Simulation summary

r2SCAN+rVV10 on r2SCAN geometries gives cleavage through a sheet of Pd on Cu sites in the (100) plane of Cu [Fm-3m] (3.92 Pd per nm² or 1 per 4 primitive cells of the plane, neutral cell, cut between atomic planes 1.79 Å apart) (remark: not checked against measurements) a change in the rigid work of separation per Pd atom (from the pure crystal's) of -0.04 eV, a peak traction (in rigid separation, estimated at r2SCAN's peak opening) of 25.5 GPa and a relative change in the peak traction (from the pure crystal's, estimated at r2SCAN's peak opening) of 1.1 %.